{"compound": "monoclinic TiVPtS6", "space_group": "Cm, #8", "system": "ε_biax = -2% in the (010) plane", "method": "BEEF-vdW", "computed E_g [eV]": 0.00}
{"compound": "tetragonal Au2SnSb", "space_group": "P4/mmm, #123", "system": "uniaxially strained by +1.6% along [110]", "method": "DFT-HSE06", "computed E_g [eV]": 0.00}
{"compound": "rhombohedral MgPd4O8", "space_group": "R-3m, #166", "system": "+3.6% shear deformation between [11-20] and [1-100]", "method": "HSE03+SOC", "remark": "doubtful", "computed E_g [eV]": 0.64}
{"compound": "rhombohedral Rh2Cu3", "space_group": "R-3m, #166", "method": "DFT-PBEsol", "computed E_g [eV]": 0.00}
{"compound": "InSbSe2", "space_group": "C2/c", "method": "DFT-PBEsol", "computed E_g [eV]": 0.00}
{"compound": "cubic Sr2AlNbO6", "space_group": "Fm-3m, #225", "system": "uniaxial ε_[111] = +3.6%, ε_⊥ = 0", "method": "DD-RSH-CAM", "computed E_g [eV]": 5.76}
{"compound": "tetragonal NaLiBeGeSe4", "space_group": "I-4, #82", "system": "uniaxial ε_[001] = +1%, ε_⊥ = 0", "method": "revTPSS", "computed E_g [eV]": 2.20}
{"compound": "ordered chalcopyrite ZnSnP2", "lab value": "band gap 1.66 eV (298 K, direct)", "method": "PBEsol+D3(BJ)", "computed E_g [eV]": 0.95}
{"compound": "MnMoPtNi", "space_group": "Pmmm", "system": "on the lattice of VMoPtNi", "method": "MS-PBEl", "remark": "doubtful", "computed E_g [eV]": 0.00}
{"compound": "tetragonal La3Sc2In2N7", "space_group": "I4/mmm, #139", "system": "keeping the Y3Sc2In2N7 lattice", "method": "DFT-HSE06", "computed E_g [eV]": 0.00}
{"compound": "tetragonal Zr4NO", "space_group": "I4_1md, #109", "method": "DFT-r2SCAN", "computed E_g [eV]": 0.00}
{"compound": "Lu2MoWN6", "space_group": "R3", "method": "optB88-vdW", "computed E_g [eV]": 1.38}
{"compound": "tetragonal Ag2PbSiO4", "space_group": "I-4, #82", "system": "at a pressure of 8 GPa", "method": "PBE0", "computed E_g [eV]": 3.22}
{"compound": "tetragonal InGeTe2", "space_group": "P4/mmm, #123", "method": "DFT-HSE06", "computed E_g [eV]": 0.00}
{"compound": "monoclinic Cu2CdSnSeTe3", "space_group": "Cm, #8", "system": "uniaxially strained by -2% along [100]", "method": "DFT-r2SCAN", "remark": "doubtful: the gap is so narrow that the bands may be crossed or inverted", "computed E_g [eV]": 0.08}
{"compound": "monoclinic Ni4Sn3Sb", "space_group": "C2/c, #15", "method": "DFT-r2SCAN", "computed E_g [eV]": 0.00}